| Formula | Space group | Case | Theory | Remark | Result |
|---|---|---|---|---|---|
| 2H-MoSe₂ | - | Sn-for-Mo substitution (Sn_{Mo}), sublattice concentration 1/8 | HSE06+D3(BJ) | - | net spin magnetization integrated over the cell 2 μB; highest spin moment of any atom 0.407 μB |
| CuAg₃ | P4/nmm, tetragonal | - | DFT (PBEsol) | - | DOS near E_F (about ±0.2 eV) 0.287 states/eV per atom |
| BaSrLa2N2Se2 | Pc | - | SOGGA | doubtful: it includes the strain energy of another functional's geometry | E_form -1.5 eV atom⁻¹ |
| Ru₅Zr₄Sc | P4/mmm, tetragonal | - | DFT (PBEsol) | - | E_form -0.6 eV atom⁻¹ |
| Sc₂CSe | R3m, rhombohedral | - | optB86b-vdW | - | calculated E_gap 0.8 eV |
| VW₃S₇Se | P3m1, trigonal | Sb-for-Se substitution (Sb_{Se}), sublattice concentration 1/4 | r²SCAN+D3(BJ) | - | DOS near E_F (about ±0.4 eV) 0.199 states/eV per atom; highest spin moment of any atom 0.936 μB |
| Mo₃WN₂ | P4̄m2, tetragonal | neutral Mo vacancy (V_{Mo}) (site 2 of 3), cell size N_atoms = 24 | mBEEF | - | DOS near E_F (about ±0.4 eV) 0.520 states/eV per atom |
| W₂SeTe₃ | P3̄m1, trigonal | neutral W-on-Te antisite defect (W_{Te}) (site 1 of 3), relative to the pure elements, supercell of 48 atoms | HSE06 hybrid DFT | doubtful: it includes the strain energy of another functional's geometry | formation energy 5.2 eV |